Calculated properties

Calculations on the (110) facet of cubic ZrAuZn2 (F-43m) (film 6.8 angstroms in thickness) with r²SCAN yield a surface energy of 1.35 J/m2.

Calculations on a thin (100)-oriented layer of Pb2SnS3 (~8 Å slab cut parallel to {110} of the cubic parent structure, with Zn occupying the outermost Pb sites) with rVV10 yield a mean distance to the nearest neighbour of 2.529 Å, a height between the outermost atoms of 7.518 Å and a distance from a replaced site to the nearest atom of the rest of the film of 2.355 Å.

When bulk Ga0.6In0.4Sb (alloy, F-43m) is measured, the band gap is 0.4 eV (polycrystal, 300 K, electrical and optical). Calculations on the (100) facet of tetragonal In2Ga3Sb5 (I-4m2) (film 4.4 angstroms in thickness) with GGA-PBEsol yield a calculated smallest direct gap of 0.709 eV.

Calculations on the (10-11) facet of rhombohedral RhPt2Sn4 (R-3m) (film 7.2 angstroms in thickness) with r²SCAN yield a work function of 4.31 eV.

With r²SCAN+D4, we obtain for a Br-for-Cl substitution (site 1 of 2) in monoclinic Cs4AuHCl2 (P2/m) (sublattice concentration 1/8) a substitution energy of 0.24 eV.

With HSE, we obtain for the (010) facet of orthorhombic Nb5Ge (Cmmm) (film 20.3 angstroms in thickness) a calculated band gap of 0.00 eV.

With GGA-PBEsol, we obtain for the (11-20) facet of rhombohedral Ti3CrN4 (R-3m) (film 5.9 angstroms in thickness) (remark: doubtful) a mean distance to the nearest neighbour of 1.957 Å, a distance between the film's outermost nuclei of 4.422 Å and a shortest distance between two atoms of 1.883 Å.

With HSEsol, we obtain for the (100) surface of PtNi3 (I4/mmm) (7.2 Å film) (remark: doubtful: the cells may be in different spin or electronic states, so their differences needn't come from the stated change) a work function of 4.59 eV.